Calculated properties

LAK on r²SCAN geometries run on InGaZnO4 quenched into the amorphous state at 3 K ps⁻¹, O atom (bonded to 1 In and 3 Zn; 3.79 Å from the defect) at an O vacancy (charge +2; the missing O was bonded to 1 In, 1 Ga and 2 Zn; nearest metals Zn at 2.1 Å, Zn at 2.2 Å, Ga at 2.2 Å, In at 2.3 Å and Ga at 2.9 Å) (remark: such values missed their lab check; a learned potential made the glass; the sign means little, as η is near 1) finished: ¹⁷O QCC (C_Q) = -0.99 MHz